DFT results

formula  case  functional  remark  result
amorphous In-Ga-Zn-O (In:Ga:Zn = 2:1:2)  O atom (bonded to 1 In, 1 Ga and 1 Zn; 3.75 Å from the defect) at interstitial H (charge -1; as a hydroxyl; nearest metals Zn at 2.3 Å, Ga at 2.5 Å, Ga at 2.5 Å, Zn at 2.6 Å and Zn at 2.8 Å)  r2SCAN meta-GGA  not checked against measurements; a learned potential made the glass; metals trap two of the electrons, and in HSE06 such forms are almost never as stable as charge +1; without the cell's charged background, about 0.2 eV higher per unit of positive charge; with the core hole its sign may differ  O 1s BE shift (initial state only) vs. mean O BE of the defect-free film 0.30 eV; O 1s binding energy shift without final-state effects, relative to the same atom in the absence of the defect -0.11 eV
2H-tungsten disulphide  Sr-for-W substitution  HSE06 hybrid DFT  -  r_min(Sr–S), charge state q = 0 2.62 Å; strontium displacement from the lattice site in the 0 charge state 0.27 Å
hydroxylated bixbyite Y2O3(111), with 3.1 bridging OH per nm²  reaction O-H* + HfCl4 → O-HfCl3* + HCl (first ligand exchange), 1.94 nm² cell  r2SCAN+rVV10  the saddle may be that of another motion  QTAIM (Bader) charge of the reacting O atom at the transition state -1.33 e; QTAIM (Bader) charge of the reacting H atom at the transition state 0.34 e; QTAIM (Bader) charge of the reacting Hf atom at the transition state 2.48 e; QTAIM (Bader) charge of the reacting Cl atom at the transition state -0.32 e
orthorhombic Hf0.5Zr0.5O2(100) on amorphous SiO2  interstitial H (charge +1; 1.4 Å into the amorphous SiO2 from the interface; nearest its centre are H at 0.0 Å, O at 1.0 Å and O at 2.1 Å) in a stack  PBEsol on HSE06 geometries  atoms' shifts narrowly missed their lab check; one small model of the interface; the alloy is an ordered stand-in  defect-induced initial-state O 1s CLS of a single atom at 1.0 Å from the centre of the defect 2.36 eV; defect-induced initial-state O 1s CLS of a single atom at 2.1 Å from the centre of the defect 0.74 eV; defect-induced initial-state Si 2p CLS of a single atom at 2.3 Å from the centre of the defect 1.05 eV; defect-induced initial-state O 1s CLS of a single atom at 2.6 Å from the centre of the defect 0.46 eV; defect-induced initial-state O 1s CLS of a single atom at 2.7 Å from the centre of the defect 0.37 eV; defect-induced initial-state O 1s CLS of a single atom at 2.9 Å from the centre of the defect 0.26 eV
amorphous Al₂O₃ film surface with an areal OH density of 7.2/nm²  reaction Mo(CO)6 → Mo(CO)5* + CO at a full inhibitor layer of bis(dimethylamino)dimethylsilane (bound by SiMe2(NMe2)2 + H* → SiC4H12N* + C2H7N; 1.8 per nm²), less one molecule per cell,, 1.11 nm² periodic slab model  r2SCAN+rVV10  not checked against measurements; an unconfirmed saddle; one patch of a glass that a learned potential made; the slab has a lower form  saddle-point energy relative to the isolated reactants 0.28 eV; activation energy from the adsorbed state 1.07 eV
bare (110) face of molybdenum  reaction [C4H9S]* + SiH3(NiPr2) → NiPr2* + [C4H9S]SiH3 (SiH3(NiPr2) = (diisopropylamino)silane) at a full inhibitor layer of butanethiol (bound by BuSH → C4H9S* + ½ H2; 5.9 per nm²), 1.54 nm² periodic slab model  rev-vdW-DF2//r2SCAN+rVV10  not checked against measurements; from a constrained structure, not a true saddle  saddle-point energy relative to the isolated reactants 7.15 eV; activation energy from the adsorbed state 7.53 eV
low-cristobalite SiO₂ (101) facet carrying trimethylsilyloxy groups at 2.4/nm² and OH at 2.4/nm²  Al atom (bonded to 3 C, and to O of the surface) of intact adsorbed AlMe3, surface coverage 0.61 nm⁻²  r2SCAN on r2SCAN+rVV10 geometries  one of several forms of this termination  initial-state Bader charge of Al (no core hole) 2.30 e; final-state Bader charge of Al, including the core-hole charge 2.39 e; number of electrons gained by the adsorbate on core-hole formation from Bader analysis, which overestimates the charge transfer 0.16
an adlayer of atomic H on Co/Si-terminated CoSi2(110)  1.21 nm² cell  harmonic free energies on RPBE//rev-vdW-DF2  not checked against measurements; rough, and ignores reactions  steady coverage at thermodynamic equilibrium under 10 Pa H₂ at 200 °C 0.0 per nm²; steady coverage at thermodynamic equilibrium under 10 Pa H₂ at 300 °C 0.0 per nm²; steady coverage at thermodynamic equilibrium under 10 Pa H₂ at 400 °C 0.0 per nm²